First-principles data

Formula & Symmetry & System & Functional & Specific surface energy [J m⁻²] \\
\hline
(110) CuAlGeS$_{4}$ surface & I-4 & top layer half a plane of GeS$_{2}$, then CuAlS$_{2}$ & DFT (r2SCAN) & 0.7 \\
KNdW2O8 & C2/m & (110) surface, ending in O over O and KNdO2 & DFT (r2SCAN) & 0.5 \\
(001) Pr$_{2}$O$_{2}$Te surface & I4/mmm & top layer half a plane of Te, then Pr & DFT (r2SCAN) & 0.7 \\
(102) CsI$_{4}$ surface & P2$_{1}$/c & top layer I, then CsI & r2SCAN+rVV10 & 0.1 \\
(100) orthorhombic perovskite CaVO$_{3}$ surface & - & top layer 2 O, then Ca & DFT (r2SCAN) & 1.1 \\
(110) K$_{4}$B$_{10}$O$_{15}$(OH)$_{4}$ surface & C2/c & top layer half a plane of O, then H, O (out of B$_{2}$O$_{5}$), B (out of KB$_{2}$OH), O (out of 3 O), half a plane of B, 2 O (out of 3 O), KBOH (out of KB$_{2}$OH), B$_{2}$O$_{4}$ (out of B$_{2}$O$_{5}$), BH, B, half a plane of O and K$_{2}$BO$_{3}$ & DFT (r2SCAN) & 0.4 \\
(101) Sr$_{2}$SiO$_{3}$Cl$_{2}$ surface & I4/m & top layer Sr, then OCl & DFT (r2SCAN) & 0.6 \\
(100) La$_{4}$O$_{4}$Se$_{2}$S surface & Amm2 & top layer half a plane of LaO, then Se & DFT (r2SCAN) & 0.9 \\
(001) II-Ni$_{4}$Nb$_{2}$O$_{9}$ surface & - & top layer half a plane of Ni, then O & r2SCAN+U & 1.5 \\
(010) NH$_{4}$NaMnP$_{2}$O$_{7}$·3H$_{2}$O surface & Cc & top layer H, then 2 H & r2SCAN+U & 0.3 \\
(011) BaAg$_{2}$VS$_{4}$ surface & I222 & top layer half a plane of Ba, then S & DFT (r2SCAN) & 0.4 \\
(100) CuAgGa$_{4}$ surface & P4/mmm & top layer half a plane of CuGa$_{2}$, then AgGa$_{2}$ & DFT (r2SCAN) & 0.9 \\
(001) BaCoS$_{2}$ surface & P-1 & top layer BaCoS$_{2}$, then BaCoS$_{2}$, pattern: 1 of 2 that end so & DFT (r2SCAN) & 0.6 \\
ScGeO & P4/nmm & (101) surface, ending in GeO over Sc & DFT (r2SCAN) & 0.9 \\
(010) La$_{2}$NiRh$_{2}$ surface & Cmce & top layer La, then Rh & DFT (r2SCAN) & 1.1 \\
(110) half-Heusler TaCoSn surface & - & top layer TaCoSn, then TaCoSn & DFT (r2SCAN) & 2.4 \\
(31-2) ordered Hg$_{0.2}$Cd$_{0.8}$O surface & C2/m & top layer HgCd$_{4}$O$_{5}$, then HgCd$_{4}$O$_{5}$ & DFT (r2SCAN) & 0.6 \\
(101) V$_{6}$Ga$_{2}$C surface & I4/mmm & top layer V, then V$_{2}$Ga & DFT (r2SCAN) & 2.5 \\
rock-salt LaN & Fm-3m & (311) surface, ending in half a plane of La over N & DFT (r2SCAN) & 0.9 \\
(10-1) double perovskite LiLa$_{2}$SbO$_{6}$ surface & - & top layer O, then O & DFT (r2SCAN) & 1.3 \\
(001) NbNi$_{4}$P$_{16}$ surface & C2/c & top layer P, then P and NiP & DFT (r2SCAN) & 0.9 \\
(010) TbPt2Si surface & #62 & outermost layer Pt, subsurface TbSi & DFT (r2SCAN) & 1.9 \\
(001) Ag$_{2}$Ti$_{2}$P$_{2}$S$_{11}$ surface & Pnma & top layer 3 S, then 2 Ti & r2SCAN+rVV10 & 0.2 \\
NiSi2 & Fm-3m & (111) surface, ending in Si over Ni & DFT (r2SCAN) & 1.1 \\
CuHg2GaSe4 & I-42m & (001) surface, ending in half a plane of Hg over 2 Se & r2SCAN+rVV10 & 0.3 \\
(112) YZnSn$_{2}$ surface & P4/nmm & top layer Sn, then Y$_{2}$Zn$_{2}$Sn$_{2}$ & DFT (r2SCAN) & 0.8 \\
CuScAs2O7 & C2 & (001) surface, ending in half a plane of O over As & DFT (r2SCAN) & 0.4 \\
(01-15) BiSiTe$_{3}$ surface & R-3 & top layer Te, then Te, Bi, Si and Te & r2SCAN+rVV10 & 0.3 \\
(10-11) α-Ga$_{2}$O$_{3}$ surface & R-3c & top layer O, then Ga & DFT (r2SCAN) & 1.6 \\
Mg2HgZnS4 & I-42m & (102) surface, ending in Mg2HgZnS4 over Mg2HgZnS4 & DFT (r2SCAN) & 0.5 \\
(103) TmFe2Si2 surface & #139 & outermost layer Fe, subsurface Si & DFT (r2SCAN) & 1.7 \\
(101) Ti$_{4}$IrAg surface & P4/mmm & top layer Ti, then Ti and IrAg & DFT (r2SCAN) & 2.3 \\